1. Ba2TeF2 (space group I4/mmm), holes: HSE06 + spin-orbit coupling peak relaxation-time-normalized power factor at 300 K 26 ×10¹⁰ W/(m K² s), peak relaxation-time-normalized power factor at 600 K 56 ×10¹⁰ W/(m K² s), peak relaxation-time-normalized power factor at 900 K 78 ×10¹⁰ W/(m K² s)